{"formula": "ordered PbS0.5Se0.5", "sg": "P4/mmm, no. 123", "case": "uniaxial strain ε = +3% along [001]", "xc": "MACE-MPA-0 (machine-learned potential)", "mean atomic volume [A^3/atom]": 29.4}
{"formula": "Cu2NF", "sg": "P-4m2, no. 115", "xc": "DFT (PBEsol)", "lowest zone-centre optic mode frequency (negative when imaginary) [cm⁻¹]": 72.64}